Calculated properties

Be2SnSiAs4 (I-4) was studied in HSE06 with spin–orbit coupling, where its S_undoped(600 K) equals 27 μV/K.
BaYCuTe2S (Cmcm) was studied in r²SCAN with spin–orbit coupling (remark: The undoped crystal's own electrons and holes change the coefficient by 10 μV/K or more up to 10¹⁹ per cm³ at 900 K, and the second set's often at heavier doping and lower temperature too. Those values hang on the gap, and on giving electrons and holes the same relaxation time. r2SCAN usually makes a gap too narrow. HSE06 gives these bands a gap of 1.06 eV), where its S_a (undoped, 300 K) equals -56 μV/K and its Seebeck coefficient along b at zero doping and T = 300 K equals -51 μV/K.
Within HSE06 with spin–orbit coupling, trigonal MgCd₇O₈ (P3m1) is found to have a S_undoped(900 K) of -663 μV/K.
Within HSE06 with spin–orbit coupling, GeTe2 (I-42d) is found to have an undoped c-axis Seebeck coefficient at 600 K of 9 μV/K.
monoclinic Ba₂GeP₂ (P2₁/c) was studied in r²SCAN with spin–orbit coupling (remark: The undoped crystal's own electrons and holes change the coefficient by 10 μV/K or more up to 10¹⁸ per cm³ at 600 K and up to 10¹⁹ at 900 K, and the second set's often at heavier doping and lower temperature too. Those values, of which some even have their sign reversed, hang on the gap, and on giving electrons and holes the same relaxation time. r2SCAN usually makes a gap too narrow. HSE06 gives these bands a gap of 0.94 eV), where its undoped Seebeck coefficient along the best-conducting direction at 300 K equals -767 μV/K and its 300 K undoped thermopower along the axis of second-highest σ equals -925 μV/K.
tetragonal La₃Ta₂N₅Se₂ (I4/mmm) was studied in HSE06 with spin–orbit coupling, where its S_undoped(300 K) equals -471 μV/K.
Within HSE06 with spin–orbit coupling, Ba2GaSnAs (P21/m) is found to have a thermoelectric power of the undoped crystal along its least conducting principal axis at 300 K of -27 μV/K.
Within HSE06 with spin–orbit coupling, monoclinic Ba₂P₇Cl (P2₁/m) is found to have an undoped Seebeck coefficient along the best-conducting direction at 900 K of 460 μV/K, a 900 K undoped thermopower along the axis of second-highest σ of -1048 μV/K and a thermoelectric power of the undoped crystal along its least conducting principal axis at 900 K of -980 μV/K.
Within r²SCAN with spin–orbit coupling, orthorhombic NbO₂I (Pnma) (remark: The undoped crystal's own electrons and holes change the coefficient by 10 μV/K or more up to 10¹⁸ per cm³ at 900 K, and the second set's often at heavier doping and lower temperature too. Those values hang on the gap, and on giving electrons and holes the same relaxation time. r2SCAN usually makes a gap too narrow. HSE06 gives these bands a gap of 1.67 eV) is found to have a S_a (undoped, 900 K) of 415 μV/K, an undoped c-axis Seebeck coefficient at 600 K of -2 μV/K and an undoped c-axis Seebeck coefficient at 900 K of 2 μV/K.
Within HSE06 with spin–orbit coupling, stannite-type Cu₂MgSnSe₄ is found to have a S_a (undoped, 600 K) of -494 μV/K, a S_a (undoped, 900 K) of -308 μV/K, an undoped c-axis Seebeck coefficient at 600 K of -535 μV/K and an undoped c-axis Seebeck coefficient at 900 K of -343 μV/K.
trigonal Bi₄SnS₇ (P3̄m1) was studied in HSE06 with spin–orbit coupling, where its undoped c-axis Seebeck coefficient at 300 K equals 362 μV/K, its undoped c-axis Seebeck coefficient at 600 K equals 299 μV/K and its undoped c-axis Seebeck coefficient at 900 K equals 306 μV/K.
Within r²SCAN with spin–orbit coupling, tetragonal Ba₃Sc₂S₆ (I4/mmm) is found to have a S_undoped(600 K) of 229 μV/K.
TlP5 (Pmc21) was studied in r²SCAN with spin–orbit coupling (remark: The undoped crystal's own electrons and holes change the coefficient by 10 μV/K or more up to 10¹⁸ per cm³ at 900 K, and the second set's often at heavier doping and lower temperature too. Those values hang on the gap, and on giving electrons and holes the same relaxation time. r2SCAN usually makes a gap too narrow. HSE06 gives these bands a gap of 1.67 eV), where its S_a (undoped, 600 K) equals 327 μV/K, its Seebeck coefficient along b at zero doping and T = 600 K equals -387 μV/K and its undoped c-axis Seebeck coefficient at 600 K equals -960 μV/K.
monoclinic Ba₃AsN (C2/m) was studied in r²SCAN with spin–orbit coupling, where its S_undoped(600 K) equals 13 μV/K.
CaRhIn4 (Pmma) was studied in r²SCAN with spin–orbit coupling (remark: The undoped crystal's own electrons and holes change the coefficient by 10 μV/K or more up to 10²⁰ per cm³ at 300 K, up to 10²¹ at 600 K and up to 10²¹ at 900 K, and the second set's often at heavier doping and lower temperature too. Those values hang on the overlap, and on giving electrons and holes the same relaxation time. HSE06 gives these bands no gap), where its S_a (undoped, 300 K) equals 2 μV/K, its S_a (undoped, 600 K) equals 7 μV/K, its S_a (undoped, 900 K) equals 12 μV/K, its Seebeck coefficient along b at zero doping and T = 300 K equals 2 μV/K, its Seebeck coefficient along b at zero doping and T = 600 K equals 3 μV/K and its Seebeck coefficient along b at zero doping and T = 900 K equals 5 μV/K.
Within r²SCAN with spin–orbit coupling, Zr2CuGe4 (Cmcm) (remark: The undoped crystal's own electrons and holes change the coefficient by 10 μV/K or more up to 10²¹ per cm³ at 300 K, up to 10²¹ at 600 K and up to 10²¹ at 900 K, and the second set's often at heavier doping and lower temperature too. Those values hang on the overlap, and on giving electrons and holes the same relaxation time) is found to have an undoped c-axis Seebeck coefficient at 300 K of 4 μV/K, an undoped c-axis Seebeck coefficient at 600 K of 4 μV/K and an undoped c-axis Seebeck coefficient at 900 K of 5 μV/K.